compound & space group & functional & plasma frequency [eV] & rms Fermi velocity ⟨v_F²⟩^(1/2) [×10⁵ m/s] & λ × ρ_0 [×10⁻¹⁶ Ω m²] & ħω_p,min [eV] & largest principal plasma frequency [eV] & ρλ product along the best axis [×10⁻¹⁶ Ω m²] \\
\hline
Ta2Pd9Al & P4/mmm & r²SCAN & 2.58 & 2.49 & 21.7 & 1.99 & 2.82 & 17.6 \\
Li3Ce3TiS8 & R-3m & r²SCAN & 0.39 & 0.67 & 329 & 0.13 & 0.47 & 237 \\
Zr2N & P-3m1 & r²SCAN & 3.38 & 3.31 & 16.1 & 3.37 & 3.38 & 15.1 \\
Sr3Pt2Sn3 & Cmcm & r²SCAN & 3.22 & 4.28 & 22.3 & 2.27 & 4.17 & 13.6 \\
IrBi4 & I41/a & r2SCAN+rVV10 & 3.84 & 6.64 & 23.2 & 3.62 & 4.25 & 19.5 \\
V2Ru3Rh3 & Pmmm & r²SCAN & 5.89 & 4.37 & 6.88 & 5.08 & 6.37 & 6.05 \\
YSc2MgO & P4/mmm & r²SCAN & 2.94 & 3.41 & 19.8 & 2.87 & 3.07 & 18.7 \\
TlBa5I4 & I4/m & r2SCAN+rVV10 & 1.80 & 4.07 & 63.0 & 1.63 & 2.10 & 48.6 \\
Sc3RuPd2 & P4/mmm & r²SCAN & 5.07 & 5.67 & 11.7 & 4.48 & 6.08 & 8.15 \\
SrMg5Zn3 & Cmcm & r²SCAN & 4.26 & 6.64 & 19.3 & 3.60 & 5.11 & 14.0 \\
Sr3Pd3Ga2 & Cmcm & r²SCAN & 3.00 & 4.19 & 25.0 & 1.91 & 3.64 & 19.6 \\
YMg3Pd2 & P6/mmm & r²SCAN & 5.15 & 6.28 & 12.7 & 4.61 & 6.10 & 9.96 \\